* Mg₅Pd₂Pt₄Hg(001) slab in #123: BEEF-vdW, on RPBE's structures BEEF-vdW hydrogen adsorption energy E_ads -0.02 eV
* Nb₁₀O₂₃(001) slab in #12: BEEF-vdW, on RPBE's structures BEEF-vdW hydrogen adsorption energy E_ads 0.34 eV
* Ni7RhAs7Se8S in P1, (100) surface: BEEF-vdW, on RPBE's structures BEEF-vdW hydrogen adsorption energy E_ads 0.34 eV, BEEF-vdW sulfur adsorption energy E_ads 0.25 eV, E_ads(H) − E_ads(S) (BEEF-vdW) 0.09 eV
* MoMn₇As₄(001) slab in #99, slab: large: BEEF-vdW, on RPBE's structures BEEF-vdW hydrogen adsorption energy E_ads -0.14 eV, BEEF-vdW nitrogen adsorption energy E_ads 1.49 eV, E_ads(H) − E_ads(N) (BEEF-vdW) -1.62 eV
* Ti2BN in Cmcm, (010) surface: BEEF-vdW, on RPBE's structures BEEF-vdW hydrogen adsorption energy E_ads -0.57 eV
* lanthanum platinum borocarbide(112) slab in #139: BEEF-vdW, on RPBE's structures BEEF-vdW hydrogen adsorption energy E_ads -0.11 eV, BEEF-vdW adsorption energy of CH₃ 0.34 eV, BEEF-vdW adsorption energy of H relative to that of CH₃ -0.45 eV
* Pd₃Au₃Zn₂Al₄(001) slab in #1: BEEF-vdW, on RPBE's structures BEEF-vdW hydrogen adsorption energy E_ads 0.16 eV, BEEF-vdW adsorption energy of CO -0.67 eV, BEEF-vdW adsorption energy of H relative to that of CO 0.83 eV
* Pd₆InSnB(111) slab in #216, slab: large: BEEF-vdW, on RPBE's structures BEEF-vdW hydrogen adsorption energy E_ads -0.33 eV, BEEF-vdW sulfur adsorption energy E_ads -0.92 eV, E_ads(H) − E_ads(S) (BEEF-vdW) 0.58 eV
* CoTe₃(101̄1) slab in #148, slab: large: BEEF-vdW, on RPBE's structures BEEF-vdW hydrogen adsorption energy E_ads 0.31 eV, BEEF-vdW sulfur adsorption energy E_ads -0.03 eV, E_ads(H) − E_ads(S) (BEEF-vdW) 0.34 eV
* HfGeAs in P4/nmm, (001) surface, slab: large: BEEF-vdW, on RPBE's structures BEEF-vdW hydrogen adsorption energy E_ads -0.20 eV
* Ti₂CuAuSi₂(102) slab in #26: BEEF-vdW, on RPBE's structures BEEF-vdW hydrogen adsorption energy E_ads -0.06 eV
* Ti2CN in Pmma, (001) surface: BEEF-vdW, on RPBE's structures BEEF-vdW hydrogen adsorption energy E_ads 0.62 eV
* Pt₇Te₁₃(0001) slab in #143, slab: large: BEEF-vdW, on RPBE's structures BEEF-vdW hydrogen adsorption energy E_ads 0.03 eV, BEEF-vdW adsorption energy of OOH 3.45 eV, BEEF-vdW adsorption energy of H relative to that of OOH -3.41 eV
* Sc₂ZrRu₂CuAg(001) slab in #107, slab: large: BEEF-vdW, on RPBE's structures BEEF-vdW hydrogen adsorption energy E_ads -0.45 eV, BEEF-vdW adsorption energy of CO -2.68 eV, BEEF-vdW adsorption energy of H relative to that of CO 2.23 eV
* Pd₈Ge(301) slab in #139: BEEF-vdW, on RPBE's structures BEEF-vdW hydrogen adsorption energy E_ads -0.29 eV, BEEF-vdW sulfur adsorption energy E_ads -1.33 eV, E_ads(H) − E_ads(S) (BEEF-vdW) 1.04 eV